Simulation summary

Compound  Space group  System  Theory  Remark  Result
a-InGaZnO4 at a low density of 5.53 g/cm³  -  Zn atom (bonded to 4 O; 3.14 Å from the defect) at an O vacancy (charge 0; the missing O was bonded to 1 Ga and 2 Zn; nearest metals Ga at 1.4 Å, Zn at 1.8 Å, Ga at 2.9 Å, Zn at 3.1 Å and Ga at 3.8 Å)  r2SCAN  such values missed their lab check; a learned potential made the glass  electric quadrupole interaction constant C_Q(⁶⁷Zn) 34.7 MHz; asymmetry η_Q of the quadrupole coupling tensor 0.69
α-cristobalite SiO2(101) surface with 4.9 single silanol groups per nm²  -  surface O atom (bonded to H and Si, and to Ga of the adsorbate; donating an H bond to O; level with the adsorbate-free surface's top heavy atom) beside intact adsorbed GaEt3, areal coverage of 0.61 per square nanometer  r2SCAN on r2SCAN+rVV10 geometries  -  ground-state QTAIM charge of O -1.49 e; final-state partial charge on O from Bader analysis, including the charge of the core hole -1.04 e
cyclo[CH(CH2CH3)CH2CH2CH2CH2CH2] adsorbed on Mo(110)  -  -  detailed balance with unit sticking on optB88-vdW//rev-vdW-DF2  the same calculation in rev-vdW-DF2 missed its lab check on binding energies  lg(k_des/s⁻¹) at T = 200 °C 6.4; lg(k_des/s⁻¹) at T = 300 °C 8.2; lg(k_des/s⁻¹) at T = 400 °C 9.3
(2,4-dimethylpentadienyl)(ethylcyclopentadienyl)ruthenium adsorbed on bare W(110)  -  0.88 intact molecules per nm²  vdW-DF2  the same calculation in r2SCAN+rVV10 missed its lab check; partly dissociated, with a bond stretched by over 18%  adsorbate binding energy E_b (more negative = stronger binding) -2.53 eV
amorphous-phase In2O3  -  In atom (bonded to 6 O at 2.07 to 2.33 Å), defect-free quenched configuration #4  HSE06 on r2SCAN geometries  such values missed their lab check, which had only other elements; a learned potential made the glass  indium-115 quadrupolar coupling C_Q -215 MHz
cubic cerium(IV) oxide  Fm-3m  CaF2-type, under uniaxial tensile stress along [110]  r2SCAN  past the first instability in r2SCAN  ε_trans along [001] at ε_axial = +30% -1.1 %; ε_trans along [001] at ε_axial = +32.5% -1.0 %; ε_trans along [001] at ε_axial = +35% -0.8 %
monoclinic HfO2  P21/c  Na on Hf's site, charge -3, atom: Hf with 7 O at 1.97 to 2.32 Å, 3.2 Å from the defect  r2SCAN ΔSCF  such values missed their lab check, which had only other elements; the frozen core may make Hf's shifts 10 to 20% too large  Hf 4f core-level binding energy shift from the defect-free crystal -0.90 eV; Hf 4f initial-state CLS vs. defect-free bulk -0.90 eV; core-hole screening component of the hafnium 4f XPS chemical shift vs. the defect-free crystal 0.00 eV
F-Si(100) surface (2×1, 1 F on each dimer atom)  -  etch step (*Si)2(*SiF)SiF + HF(g) → (*Si)(*SiF)SiF2 + *SiH (HF breaking the Si-Si back bond; biaxially strained by +2%), lateral cell size: 1.23 nm²  r2SCAN+rVV10  -  Si-F distance at the transition state (a bond that the reaction forms) 1.92 Å; Si-H distance at the transition state (a bond that the reaction forms) 2.01 Å; scissile F–H bond length in the transition structure 1.03 Å; scissile Si–Si bond length in the transition-state geometry 2.82 Å; TS imaginary frequency (lower bound) 348 cm-1
gas-phase dissociation GeMe(OMe) → Ge(OMe) + CH3  -  -  CCSD(T)//ωB97X-D3(BJ)  not checked against measurements  bond cleavage energy at 0 K 2.80 eV
gas-phase reaction CH2CHNCH2 → CH2CNCH2 + H  -  -  a collision-limit estimate on r2SCAN-D4//PBE0-D3(BJ) with Lindemann falloff  not checked against measurements  common logarithm of an upper bound to k in s⁻¹ at 300 °C, N2 bath gas at 100 Pa -16.0
cubic nickel monoaluminide  Pm-3m  step along [011] on the Al-terminated (100) surface, one-layer steps separated by 4.0 Å terraces on vicinal (2 -1 1), unreconstructed and stoichiometric, minimum-energy edge termination in PBEsol with chemical potentials halfway between their limits, edge atom with fewest neighbors is Al with 6  RPBE on rescaled PBEsol geometries  rough, as it depends on the slab's thickness; such dipoles came out smaller than the few measured ones  step-edge dipole p_step per unit cell along the step (positive if the work function drops) -0.035 D
the 180° domain wall on (010) in polar orthorhombic (Pca21) Hf0.5Zr0.5O2  -  with the tetragonal pattern reversed and the polar layers shifted by half a cell, cations ordered in planes that alternate along a  HSE06 on r2SCAN+rVV10 geometries  not checked against measurements  domain wall formation energy (DWE) 363.7 mJ/m²; E_m of the whole wall for one step, with O retained in its cation tetrahedron 258.8 mJ/m²
amorphous In-Zn oxide (In:Zn = 1:1)  -  Zn atom (bonded to 3 O and 1 H; to 5 O without the defect; 1.76 Å from the defect) at an O vacancy holding one H (charge +1; as H on metal; the missing O was bonded to 1 In and 3 Zn; nearest metals Zn at 1.9 Å, Zn at 2.0 Å, Zn at 2.1 Å, Zn at 2.7 Å and In at 3.0 Å)  LAK on r2SCAN geometries  such values missed their lab check; a learned potential made the glass; includes a lasting rearrangement of the glass  electric quadrupole interaction constant C_Q(⁶⁷Zn) 16.7 MHz
HfF4 on unpassivated, bare Co(0001)  -  1.19 intact molecules per nm²  rev-vdW-DF2  -  shortest bond length between an Hf atom of the adsorbate and an Co atom of the surface 2.94 Å
Wulff shape of rock salt (Fm-3m) MgO  -  with water at a chemical potential of -1.5 eV from a free molecule's energy at 0 K, built from the faces (100), (110), (210)  r2SCAN+rVV10  not checked against measurements  area share of the (100) faces 61 %; area share of the (110) faces 0.0 %; area share of the (210) faces 39 %
Ru(CH3C(O)CHC(CH2)O)(acac)(CO)2 adsorbed on Ru(0001) precovered with 15.7 Si per nm²  -  1.59 nm² cell, acac: acetylacetonate  rev-vdW-DF2  an adsorbed state may be short-lived; the search may have missed a lower arrangement of the layer  length of the longest Ru-C bond within the adsorbed species 1.90 Å